Simulation summary

orthorhombic Ag$_2$CuAl$_2$ (space group Immm), neutral vacant Cu site (Va$_\text{Cu}$), 35 atoms per supercell, pure elements as reference
functional: PET-OMat-S (machine-learned potential)
energy of formation: 0.51 eV

orthorhombic ordered Sc$_{0.5}$In$_{0.5}$N (space group Amm2), neutral vacant In site (Va$_\text{In}$) (site 2 of 3), 24 atoms per supercell, pure elements as reference
functional: WC
remark: doubtful: it includes the strain energy of another functional's geometry
energy of formation: 4.70 eV

monoclinic YScTa$_2$O$_8$ (space group P2), neutral vacant O site (Va$_\text{O}$) (next to 1 Ta), 24 atoms per supercell, pure elements as reference
functional: GGA-PBE
energy of formation: 6.58 eV

RhIrO4 (space group Cmmm), neutral O interstitial, 24-atom cell, from the pure elements
functional: GGA-PBE
remark: doubtful: it includes the strain energy of another functional's geometry
energy of formation: 3.41 eV